DFT results

DFT-r2SCAN run on 2H-WS2 (P63/mmc, no. 194), C substitutional on S neighboring a vacancy on the S sublattice, C_3v-symmetric center with charge 0, 2H host at measured lattice parameters finished: average distance between the defect C atom and 3 neighboring W atoms = 1.966 angstrom, net integrated spin magnetization = 0 μB